Calculated properties

## Ge (Fd-3m), cleavage on the (111) plane, cut across the 2.46 Å interlayer gap
r2SCAN results
cleavage stress σ at an opening of 0.15 Å (unrelaxed): 8.12 GPa
cleavage stress σ at an opening of 0.3 Å (unrelaxed): 14.3 GPa
cleavage stress σ at an opening of 0.45 Å (unrelaxed): 16.5 GPa
cleavage stress σ at an opening of 0.6 Å (unrelaxed): 16.9 GPa
cleavage stress σ at an opening of 0.8 Å (unrelaxed): 16.5 GPa
cleavage stress σ at an opening of 1.05 Å (unrelaxed): 14.4 GPa